First-principles data

ZrHfCl<sub>8</sub> in P2, monoclinic by PET-OMat-S+D3(BJ) (machine-learned potential) -> G<sub>VRH</sub> 6.03 GPa, E<sub>Hill</sub> 15.37 GPa, frequency of the highest optical mode at Γ in the computed cell 392.3 cm^-1, mixing energy relative to ZrCl<sub>4</sub> and HfCl<sub>4</sub> in the P2/c structure -0.387 meV atom⁻¹, ν (Hill average) 0.274
Ti<sub>3</sub>B<sub>3</sub>N in Cmcm, orthorhombic by PET-MAD-S 1.6 (machine-learned potential) -> G<sub>VRH</sub> 180.5 GPa, E<sub>Hill</sub> 416.6 GPa, ν (Hill average) 0.154, v<sub>L</sub> (polycrystal) 9.604 km/s, isotropic aggregate V<sub>S</sub> 6.141 km/s, Θ<sub>D</sub> (elastic) 951.2 K
Ba6Au2Al in Fmmm by PET-OMAD-S (machine-learned potential) -> G<sub>VRH</sub> 10.69 GPa, E<sub>Hill</sub> 26.44 GPa, ν (Hill average) 0.237, v<sub>L</sub> (polycrystal) 2.333 km/s, isotropic aggregate V<sub>S</sub> 1.369 km/s, Θ<sub>D</sub> (elastic) 131.8 K
Al<sub>4</sub>AgCo<sub>2</sub>Ir in R-3m, rhombohedral by SevenNet-l3i5 (machine-learned potential) -> G<sub>VRH</sub> 42.72 GPa, E<sub>Hill</sub> 117.6 GPa, C<sub>11</sub> 241.9 GPa, C<sub>12</sub> 143.4 GPa, C<sub>13</sub> 116.6 GPa, C<sub>33</sub> 205.9 GPa
Br5CdClRbSb in #1 by r2SCAN -> G<sub>VRH</sub> 4.89 GPa, E<sub>Hill</sub> 12.99 GPa, mixing energy relative to RbCdSbCl<sub>6</sub> and RbCdSbBr<sub>6</sub> in the P312 structure -0.767 meV atom⁻¹, ν (Hill average) 0.329, v<sub>L</sub> (polycrystal) 2.257 km/s, isotropic aggregate V<sub>S</sub> 1.139 km/s
Cd<sub>4</sub>SSe<sub>3</sub> in Amm2, orthorhombic by r2SCAN -> G<sub>VRH</sub> 15.70 GPa, E<sub>Hill</sub> 42.93 GPa, ν (Hill average) 0.368, v<sub>L</sub> (polycrystal) 3.753 km/s, isotropic aggregate V<sub>S</sub> 1.717 km/s, Θ<sub>D</sub> (elastic) 189.7 K
In<sub>2</sub>TaTi<sub>3</sub> in P-3m1, trigonal by MACE-MPA-0 (machine-learned potential) -> G<sub>VRH</sub> 53.12 GPa, E<sub>Hill</sub> 140.1 GPa, C<sub>11</sub> 214.6 GPa, C<sub>12</sub> 102.1 GPa, C<sub>13</sub> 78.82 GPa, C<sub>33</sub> 209.3 GPa
CoCuS<sub>2</sub> in R-3m, rhombohedral by PBEsol -> G<sub>VRH</sub> 36.51 GPa, E<sub>Hill</sub> 99.24 GPa, C<sub>11</sub> 167.6 GPa, C<sub>12</sub> 58.89 GPa, C<sub>13</sub> 81.87 GPa
Ru<sub>3</sub>TaSi<sub>2</sub> in P4/mmm, tetragonal by PET-OMat-S (machine-learned potential) -> G<sub>VRH</sub> 91.44 GPa, E<sub>Hill</sub> 243.6 GPa, C<sub>11</sub> 413.3 GPa, C<sub>12</sub> 140.7 GPa, C<sub>13</sub> 174.5 GPa, C<sub>33</sub> 365.1 GPa
Mg3ZrCu4 in R-3m by MACE-MPA-0 (machine-learned potential) -> G<sub>VRH</sub> 32.87 GPa, E<sub>Hill</sub> 85.98 GPa, C<sub>11</sub> 140.2 GPa, C<sub>12</sub> 53.41 GPa, C<sub>13</sub> 40.34 GPa, C<sub>33</sub> 125.7 GPa
Zn<sub>6</sub>HgCdSe<sub>8</sub> in P-42m, tetragonal by MACE-MPA-0 (machine-learned potential) -> G<sub>VRH</sub> 20.64 GPa, E<sub>Hill</sub> 54.61 GPa, C<sub>11</sub> 66.75 GPa, C<sub>12</sub> 43.59 GPa, C<sub>13</sub> 43.60 GPa, C<sub>33</sub> 66.75 GPa
Sc<sub>3</sub>TeSe in P2<sub>1</sub>/m, monoclinic by SevenNet-0 (machine-learned potential) -> G<sub>VRH</sub> 15.88 GPa, E<sub>Hill</sub> 44.32 GPa, ν (Hill average) 0.395, v<sub>L</sub> (polycrystal) 4.259 km/s, isotropic aggregate V<sub>S</sub> 1.772 km/s, Θ<sub>D</sub> (elastic) 211.7 K
Co<sub>2</sub>FeMn in P4/mmm, tetragonal by PET-OMat-S (machine-learned potential) -> G<sub>VRH</sub> 90.12 GPa, E<sub>Hill</sub> 227.5 GPa, C<sub>11</sub> 295.7 GPa, C<sub>12</sub> 67.21 GPa, C<sub>13</sub> 117.5 GPa, C<sub>33</sub> 238.0 GPa
CaSrGeS<sub>4</sub> in Fdd2, orthorhombic by PET-OMat-S (machine-learned potential) -> G<sub>VRH</sub> 19.20 GPa, E<sub>Hill</sub> 49.90 GPa, frequency of the highest optical mode at Γ in the computed cell 384.6 cm^-1, mixing energy relative to Ca<sub>2</sub>GeS<sub>4</sub> and Sr<sub>2</sub>GeS<sub>4</sub> in the Fddd structure 0.337 meV atom⁻¹, ν (Hill average) 0.300, v<sub>L</sub> (polycrystal) 4.801 km/s
Sr<sub>4</sub>O<sub>3</sub> in P-43m, cubic by MACE-MPA-0 (machine-learned potential) -> G<sub>VRH</sub> 14.82 GPa, E<sub>Hill</sub> 37.85 GPa, C<sub>11</sub> 38.87 GPa, C<sub>12</sub> 22.95 GPa, C<sub>44</sub> 22.45 GPa, ν (Hill average) 0.277
Au<sub>2</sub>Cu<sub>3</sub>Pd<sub>3</sub> in Cmmm, orthorhombic by PET-OMAD-S (machine-learned potential) -> G<sub>VRH</sub> 49.40 GPa, E<sub>Hill</sub> 135.1 GPa, frequency of the highest optical mode at Γ in the computed cell 218.8 cm^-1, ν (Hill average) 0.367, v<sub>L</sub> (polycrystal) 4.185 km/s, isotropic aggregate V<sub>S</sub> 1.919 km/s
AcFBrI in R3m, rhombohedral by rVV10 -> G<sub>VRH</sub> 13.99 GPa, E<sub>Hill</sub> 36.03 GPa, C<sub>11</sub> 78.67 GPa, C<sub>12</sub> 33.27 GPa, C<sub>13</sub> 11.83 GPa
Na2ScSbSe4 in P2/m by PET-OMat-S+D3(BJ) (machine-learned potential) -> G<sub>VRH</sub> 30.06 GPa, E<sub>Hill</sub> 73.70 GPa, ν (Hill average) 0.226, v<sub>L</sub> (polycrystal) 4.277 km/s, isotropic aggregate V<sub>S</sub> 2.545 km/s, Θ<sub>D</sub> (elastic) 292.3 K
RhLaBa<sub>2</sub>O<sub>6</sub> in Fm-3m, cubic by MACE-MPA-0 (machine-learned potential) -> G<sub>VRH</sub> 39.63 GPa, E<sub>Hill</sub> 106.5 GPa, C<sub>11</sub> 207.7 GPa, C<sub>12</sub> 67.22 GPa, C<sub>44</sub> 26.47 GPa, ν (Hill average) 0.344
MgPd2Zn in P4/mmm by PET-OMat-S (machine-learned potential) -> G<sub>VRH</sub> 48.85 GPa, E<sub>Hill</sub> 128.5 GPa, C<sub>11</sub> 174.2 GPa, C<sub>12</sub> 76.76 GPa, C<sub>13</sub> 100.0 GPa, C<sub>33</sub> 140.8 GPa
FeMgRb<sub>2</sub>H<sub>6</sub> in P-3m1, trigonal by PBEsol -> G<sub>VRH</sub> 13.47 GPa, E<sub>Hill</sub> 33.48 GPa, C<sub>11</sub> 37.43 GPa, C<sub>12</sub> 13.10 GPa, C<sub>13</sub> -1.72 GPa
CuNaKS<sub>2</sub> in Cmc2<sub>1</sub>, orthorhombic by PET-OMAD-S (machine-learned potential) -> G<sub>VRH</sub> 17.34 GPa, E<sub>Hill</sub> 44.81 GPa, frequency of the highest optical mode at Γ in the computed cell 305.3 cm^-1, ν (Hill average) 0.292, v<sub>L</sub> (polycrystal) 4.486 km/s, isotropic aggregate V<sub>S</sub> 2.431 km/s
Ni<sub>5</sub>SrP<sub>2</sub> in Immm, orthorhombic by PET-OMat-S (machine-learned potential) -> G<sub>VRH</sub> 57.36 GPa, E<sub>Hill</sub> 146.8 GPa, ν (Hill average) 0.279, v<sub>L</sub> (polycrystal) 5.315 km/s, isotropic aggregate V<sub>S</sub> 2.942 km/s, Θ<sub>D</sub> (elastic) 406.1 K
In<sub>4</sub>BiLa<sub>3</sub>O<sub>12</sub> in Pm, monoclinic by SevenNet-0 (machine-learned potential) -> G<sub>VRH</sub> 46.56 GPa, E<sub>Hill</sub> 125.2 GPa, frequency of the highest optical mode at Γ in the computed cell 545.7 cm^-1, mixing energy relative to LaInO<sub>3</sub> and BiInO<sub>3</sub> in the Pnma structure 6.932 meV atom⁻¹, ν (Hill average) 0.344, v<sub>L</sub> (polycrystal) 5.166 km/s
PbLiNaGeCl<sub>6</sub> in R3, rhombohedral by PET-OMAD-S (machine-learned potential) -> G<sub>VRH</sub> 6.21 GPa, E<sub>Hill</sub> 16.22 GPa, C<sub>11</sub> 23.96 GPa, C<sub>12</sub> 13.26 GPa, C<sub>13</sub> 8.97 GPa, C<sub>33</sub> 17.60 GPa
FrRbK2Cl4 in P2/m by r2SCAN -> G<sub>VRH</sub> 8.24 GPa, E<sub>Hill</sub> 21.27 GPa, ν (Hill average) 0.290, v<sub>L</sub> (polycrystal) 3.016 km/s, isotropic aggregate V<sub>S</sub> 1.640 km/s, Θ<sub>D</sub> (elastic) 165.3 K
NiFe<sub>2</sub>Mn in P-6m2, hexagonal by MEAM (force field) -> G<sub>VRH</sub> 50.11 GPa, E<sub>Hill</sub> 136.7 GPa, C<sub>11</sub> 251.1 GPa, C<sub>12</sub> 137.8 GPa, C<sub>13</sub> 116.0 GPa, C<sub>33</sub> 259.8 GPa
K<sub>6</sub>O<sub>2</sub>Se in P-31m, trigonal by MACE-MPA-0 (machine-learned potential) -> G<sub>VRH</sub> 4.66 GPa, E<sub>Hill</sub> 12.54 GPa, C<sub>11</sub> 22.49 GPa, C<sub>12</sub> 12.48 GPa, C<sub>13</sub> 7.86 GPa, C<sub>33</sub> 22.18 GPa
RbCsH<sub>2</sub>Br<sub>3</sub>Cl in C2, monoclinic by PBEsol -> G<sub>VRH</sub> 5.21 GPa, E<sub>Hill</sub> 13.61 GPa, frequency of the highest optical mode at Γ in the computed cell 1262 cm^-1, mixing energy relative to CsRbH<sub>2</sub>Cl<sub>4</sub> and CsRbH<sub>2</sub>Br<sub>4</sub> in the I422 structure -0.080 meV atom⁻¹, ν (Hill average) 0.305, v<sub>L</sub> (polycrystal) 2.366 km/s
GaZnNO in Pmc2<sub>1</sub>, orthorhombic by PBEsol -> G<sub>VRH</sub> 68.15 GPa, E<sub>Hill</sub> 179.2 GPa, ν (Hill average) 0.315, v<sub>L</sub> (polycrystal) 6.549 km/s, isotropic aggregate V<sub>S</sub> 3.404 km/s, Θ<sub>D</sub> (elastic) 500.2 K
ZrTiNi2Ge2 in P-4m2 by PBEsol -> G<sub>VRH</sub> 87.84 GPa, E<sub>Hill</sub> 221.7 GPa, mixing energy relative to TiNiGe and ZrNiGe in the F-43m structure 19.44 meV atom⁻¹, ν (Hill average) 0.262, v<sub>L</sub> (polycrystal) 6.170 km/s, isotropic aggregate V<sub>S</sub> 3.505 km/s
HfTi3Bi2P2 in P3m1 by MACE-MPA-0 (machine-learned potential) -> G<sub>VRH</sub> 58.56 GPa, E<sub>Hill</sub> 149.5 GPa, C<sub>11</sub> 158.9 GPa, C<sub>12</sub> 68.87 GPa, C<sub>13</sub> 94.71 GPa, C<sub>33</sub> 177.9 GPa